Simulation summary

Crystal	Case	Method	Remark	Energy of the heaped or upright form less the flat-lying form [eV]
supported Ti_5 cluster on bare α-Al2O3(0001)	unreacted on the surface	r²SCAN+rVV10	this method missed its lab check; a much lower form may have been missed	1.57
Cu cluster with 5 atoms on Al(111)	unreacted on the surface	GGA-PBEsol	the same calculation in r2SCAN+rVV10 missed its lab check	0.89
Sn cluster with 6 atoms on Ru(0001)	unreacted on the surface	GGA-PBEsol	the same calculation in r2SCAN+rVV10 missed its lab check	1.54
monolayer MoSe2 with an adsorbed Cu_2 cluster	unreacted on the surface	HSE06+D3(BJ)//r²SCAN+rVV10	the same calculation in r2SCAN+rVV10 missed its lab check	0.03
MgO(100)-supported Ti_3 cluster (bare support)	unreacted on the surface	GGA-PBEsol	the same calculation in r2SCAN+rVV10 missed its lab check	0.90
Pt_3/Gr	unreacted on the surface	r²SCAN+rVV10	this method missed its lab check	-1.26
6-atom Al nucleus on a substrate-free MoS2 monolayer with one S vacancy for every 16 top S sites	unreacted on the surface	r²SCAN+rVV10	this method missed its lab check; the flat form isn't level	-0.34
6-atom Ti cluster on a single sheet of h-BN	unreacted on the surface	HSE06+D3(BJ)//r²SCAN+rVV10	the same calculation in r2SCAN+rVV10 missed its lab check; the program warned about an electronic state	-0.60
a 2-atom Mo cluster on α-cristobalite SiO2(101) with 4.9 Si-CH3 per nm²	unreacted with the surface	r²SCAN+rVV10	this method missed its lab check; rests on an intact structure that is metastable against reacting with the surface; the flat form isn't level	-0.17
Ag cluster with 5 atoms on Ta(110)	unreacted on the surface	GGA-PBEsol	the same calculation in r2SCAN+rVV10 missed its lab check	1.10
supported Ni_5 cluster on 1L HfS2 (1T polytype)	unreacted on the surface	r²SCAN+rVV10	this method missed its lab check; rests on an intact structure that is metastable against reacting with the surface	1.81
3-atom Ru cluster on β-Si3N4(10-10) with 4.5 NH2 and 4.5 NH per nm²	unreacted on the surface	GGA-PBEsol	the same calculation in r2SCAN+rVV10 missed its lab check; may include a change of the surface itself; rests on an intact structure that is metastable against reacting with the surface	0.04
GaAs(110)-supported Ag_6 cluster (bare support)	unreacted on the surface	HSE06+D3(BJ)//r²SCAN+rVV10	the same calculation in r2SCAN+rVV10 missed its lab check; a larger cell may hold a lower, longer shape; the flat form isn't level	0.66
Sn cluster with 5 atoms on W(110)	unreacted on the surface	r²SCAN+rVV10	this method missed its lab check	1.41
Sn cluster with 4 atoms on Ti(0001)	unreacted on the surface	r²SCAN+rVV10	this method missed its lab check; the slab's magnetism may be an artefact	0.52
Ag_5 cluster on the clean Ti-terminated TiN(111) surface	unreacted on the surface	GGA-PBEsol	the same calculation in r2SCAN+rVV10 missed its lab check; the slab's magnetism may be an artefact	1.12
cluster of 3 Au atoms on pristine, unpassivated wurtzite ZnO(10-10)	unreacted on the surface	GGA-PBEsol	the same calculation in r2SCAN+rVV10 missed its lab check; the flat form isn't level	0.05
4-atom manganese nucleus on the clean monoclinic HfO2(-111) surface	unreacted on the surface	r²SCAN+rVV10	this method missed its lab check; its magnetic state differs between methods	0.28
GaN(10-10)-supported Cu_6 cluster (bare support)	unreacted on the surface	HSE06+D3(BJ)//r²SCAN+rVV10	the same calculation in r2SCAN+rVV10 missed its lab check	-0.12
cluster of 4 Sb atoms on Si(111) terminated by a single H on each top Si atom	unreacted on the surface	HSE06+D3(BJ)//r²SCAN+rVV10	the same calculation in r2SCAN+rVV10 missed its lab check; the flat form isn't level	-1.65
IrO2(110)-supported Ir_2 cluster (bare support)	unreacted on the surface	GGA-PBEsol	the same calculation in r2SCAN+rVV10 missed its lab check; the thin slab distorts	2.07
homoepitaxial Rh cluster of 6 atoms on Rh(111)	unreacted on the surface	RPBE	the same calculation in r2SCAN+rVV10 missed its lab check; the program warned about an electronic state; its magnetic state differs between methods	0.96
a 3-atom Ag cluster on Ir(111)	unreacted with the surface	RPBE	the same calculation in r2SCAN+rVV10 missed its lab check	0.71
Co_4 cluster on the bare (0001) surface of θ-TaN with Ta as the outermost layer	unreacted on the surface	RPBE	the same calculation in r2SCAN+rVV10 missed its lab check; its magnetic state differs between methods	1.61
Ag cluster with 4 atoms on Cu(111)	unreacted on the surface	RPBE	the same calculation in r2SCAN+rVV10 missed its lab check	0.35
ZrN(100)-supported Rh_6 cluster (bare support)	unreacted on the surface	r²SCAN+rVV10	this method missed its lab check	-0.55
cluster of 4 ruthenium atoms on the otherwise adsorbate-free (110) face of rutile TiO2	unreacted on the surface	GGA-PBEsol	the same calculation in r2SCAN+rVV10 missed its lab check; depends on the slab's thickness	-0.32
monolayer WSe2 with an adsorbed Pd_6 cluster	unreacted on the surface	rev-vdW-DF2	the same calculation in r2SCAN+rVV10 missed its lab check	-0.43
Rh cluster with 3 atoms on Ag(111)	unreacted on the surface	r²SCAN+rVV10	this method missed its lab check	1.61
RuAl(110)-supported Rh_5 cluster (bare support)	unreacted on the surface	r²SCAN+rVV10	this method missed its lab check; a larger cell may hold a lower, longer shape; the program warned about an electronic state; the slab's magnetism may be an artefact	1.15
Pt cluster with 2 atoms on Co(0001)	unreacted on the surface	RPBE	the same calculation in r2SCAN+rVV10 missed its lab check	2.31